HfMg2Rh4Zr [#123], neutral vacancy on the rhodium sublattice, supercell size: 32 atoms | r2SCAN meta-GGA | mean outward shift of the defect site's first shell of neighbours: -0.036 Å | largest shift of a host atom: 0.060 Å
Pd2Te3 [P-3m1], neutral Pd vacancy (7-fold site), 30-atom cell | r2SCAN meta-GGA | mean outward shift of the defect site's first shell of neighbours: 0.040 Å | largest shift of a host atom: 0.123 Å
Ba4IrSr5 [#139], neutral vacancy on the strontium sublattice (14-fold site), supercell size: 30 atoms | r2SCAN meta-GGA | mean outward shift of the defect site's first shell of neighbours: -1.013 Å | largest shift of a host atom: 1.613 Å
Sn4S7Te [Pm], neutral Sn vacancy (site 4 of 4), 24-atom cell | r²SCAN+D3(BJ) | mean outward shift of the defect site's first shell of neighbours: -0.009 Å | largest shift of a host atom: 1.642 Å
Ge3Nb2Si5W2 [#25], neutral vacancy on the germanium sublattice (site 3 of 3), supercell size: 24 atoms | r2SCAN meta-GGA | mean outward shift of the defect site's first shell of neighbours: -0.015 Å | largest shift of a host atom: 0.109 Å
Au12Cu3Mn [#123], neutral copper-on-gold antisite (site 1 of 5), supercell size: 32 atoms | r2SCAN meta-GGA | mean outward shift of the defect site's first shell of neighbours: -0.048 Å | largest shift of a host atom: 0.078 Å
Mo4SSe3Te4 [P1], neutral Te vacancy (site 4 of 4), 24-atom cell | r²SCAN+rVV10 | mean outward shift of the defect site's first shell of neighbours: -0.085 Å | largest shift of a host atom: 0.168 Å
Hf3S6Te4Zr2 [#1], neutral vacancy on the sulfur sublattice (site 4 of 6), supercell size: 30 atoms | r²SCAN+D3(BJ) | mean outward shift of the defect site's first shell of neighbours: 0.339 Å | largest shift of a host atom: 0.374 Å
Ti2VO5 [C2/c], neutral O vacancy (next to 2 Ti and 1 V), 32-atom cell | r2SCAN meta-GGA | mean outward shift of the defect site's first shell of neighbours: -0.076 Å | largest shift of a host atom: 0.160 Å
H6IrMgNa [#216], neutral sodium-on-magnesium antisite, supercell size: 36 atoms | r2SCAN meta-GGA | mean outward shift of the defect site's first shell of neighbours: 0.059 Å | largest shift of a host atom: 0.135 Å
Al2CuMnPt2Ti2 [#115], neutral vacancy on the platinum sublattice (site 2 of 2), supercell size: 32 atoms | r2SCAN meta-GGA | mean outward shift of the defect site's first shell of neighbours: -0.111 Å | largest shift of a host atom: 0.176 Å
Ga3Hf3Sb3Zr7 [#189], neutral hafnium-on-zirconium antisite (15-fold site), supercell size: 32 atoms | r2SCAN meta-GGA | mean outward shift of the defect site's first shell of neighbours: -0.006 Å | largest shift of a host atom: 0.014 Å
BaPb2Ti3O9 [Pm], neutral O vacancy (site 4 of 9), 30-atom cell | r2SCAN meta-GGA | mean outward shift of the defect site's first shell of neighbours: 0.163 Å | largest shift of a host atom: 0.178 Å
Hf3Mn2Zr [#123], neutral vacancy on the zirconium sublattice, supercell size: 24 atoms | DFT (PBEsol) | mean outward shift of the defect site's first shell of neighbours: -0.019 Å | largest shift of a host atom: 0.090 Å
AsLaORh [#129], neutral vacancy on the rhodium sublattice, supercell size: 32 atoms | r2SCAN meta-GGA | mean outward shift of the defect site's first shell of neighbours: -0.146 Å | largest shift of a host atom: 0.153 Å
CrN5Ti2Zr2 [#139], neutral vacancy on the chromium sublattice, supercell size: 50 atoms | r2SCAN meta-GGA | mean outward shift of the defect site's first shell of neighbours: 0.176 Å | largest shift of a host atom: 0.193 Å
N2SiSnTi4 [#187], neutral silicon-on-tin antisite, supercell size: 32 atoms | r2SCAN meta-GGA | mean outward shift of the defect site's first shell of neighbours: -0.031 Å | largest shift of a host atom: 0.064 Å
HfPt4Se9Te [#156], neutral vacancy on the selenium sublattice (site 6 of 9), supercell size: 45 atoms | r²SCAN+D3(BJ) | mean outward shift of the defect site's first shell of neighbours: 0.014 Å | largest shift of a host atom: 0.137 Å
Ag2AlGaSe4 [#82], neutral vacancy on the aluminum sublattice, supercell size: 32 atoms | r2SCAN meta-GGA | mean outward shift of the defect site's first shell of neighbours: -0.092 Å | largest shift of a host atom: 0.248 Å
Ca6PtRh [#163], neutral vacancy on the rhodium sublattice, supercell size: 32 atoms | r2SCAN meta-GGA | mean outward shift of the defect site's first shell of neighbours: 0.060 Å | largest shift of a host atom: 0.062 Å
WMo3S4Se2Te2 [P3m1], neutral Mo vacancy (next to 6 Te), 36-atom cell | r²SCAN+D3(BJ) | mean outward shift of the defect site's first shell of neighbours: -0.078 Å | largest shift of a host atom: 0.111 Å
Ge4SeSn2Te5 [#1], neutral vacancy on the tin sublattice (next to 1 Se and 5 Te), supercell size: 24 atoms | DFT (PBEsol) | mean outward shift of the defect site's first shell of neighbours: -0.079 Å | largest shift of a host atom: 0.323 Å
Ga6InSb7 [#8], neutral indium-on-gallium antisite (site 5 of 6), supercell size: 42 atoms | r2SCAN meta-GGA | mean outward shift of the defect site's first shell of neighbours: 0.128 Å | largest shift of a host atom: 0.137 Å
Ge13SiSn2 [#8], neutral vacancy on the germanium sublattice (site 11 of 13), supercell size: 32 atoms | r2SCAN meta-GGA | mean outward shift of the defect site's first shell of neighbours: -0.261 Å | largest shift of a host atom: 0.440 Å
CoGeY [#129], neutral cobalt-on-yttrium antisite, supercell size: 24 atoms | r2SCAN meta-GGA | mean outward shift of the defect site's first shell of neighbours: 0.000 Å | largest shift of a host atom: 0.093 Å
Au3Ba2SnZn4 [#21], neutral zinc-on-gold antisite (4-fold site), supercell size: 30 atoms | r2SCAN meta-GGA | mean outward shift of the defect site's first shell of neighbours: -0.059 Å | largest shift of a host atom: 0.181 Å
CoLa [#194], neutral vacancy on the lanthanum sublattice, supercell size: 32 atoms | DFT (PBEsol) | mean outward shift of the defect site's first shell of neighbours: 0.086 Å | largest shift of a host atom: 0.316 Å
LaFe3Ge2 [P63/mmc], neutral La-on-Fe antisite (7-fold site), 36-atom cell | r2SCAN meta-GGA | mean outward shift of the defect site's first shell of neighbours: 0.266 Å | largest shift of a host atom: 0.481 Å
Mg2Cd5STe6 [Cm], neutral Te vacancy (site 1 of 6), 28-atom cell | r2SCAN meta-GGA | mean outward shift of the defect site's first shell of neighbours: -0.231 Å | largest shift of a host atom: 0.875 Å
Hg2S4SeZn3 [#119], neutral selenium-on-mercury antisite, supercell size: 30 atoms | HSE06 hybrid DFT | mean outward shift of the defect site's first shell of neighbours: 0.043 Å | largest shift of a host atom: 0.369 Å
TiRhCo4 [F-43m], neutral Rh vacancy, 24-atom cell | DFT (PBEsol) (remark: doubtful) | mean outward shift of the defect site's first shell of neighbours: -0.001 Å | largest shift of a host atom: 0.004 Å
PRhTa [#157], neutral vacancy on the phosphorus sublattice (3-fold site), supercell size: 27 atoms | r2SCAN meta-GGA | mean outward shift of the defect site's first shell of neighbours: 0.106 Å | largest shift of a host atom: 0.263 Å